First-principles data

crystal; system; functional; remark; energy change on moving the solute from a substitutional site in bulk Rh to the segregation site [eV]
W at the Σ9 (221)[1-10] symmetric tilt grain boundary in fcc Rh; substituting on the most open Rh site, one solute atom per 0.87 nm²; DFT (r2SCAN); this method missed its lab check; 0.19